| Crystal | Case | Theory | Remark | Result |
|---|---|---|---|---|
| reaction Al(CH3CH(CH2)CH3)(acac)* → Al(acac)* + CH3CH(CH2)CH3* on Al-terminated θ-CuAl2(001) | acac: acetylacetonate | optB88-vdW//rev-vdW-DF2 | this method puts whole depositions too far uphill; the surface itself rearranges | reaction energy (each species adsorbed separately) 0.73 eV |
| bare alpha-Al$_2$O$_3$ (0001) | C atom (in C2H5Al; bonded to 2 H, C and Al) of reacted AlEt3 (split into C2H5Al (on O) and 2 × C2H5 (on Al)), surface coverage 0.73 nm⁻² | r2SCAN ΔSCF on r2SCAN+rVV10 geometries | its lab check passed, but had no case like this; other products may be lower | core-level C 1s binding energy (from the vacuum level of the adsorbate-free surface, calibrated to one measured line) 288.08 eV |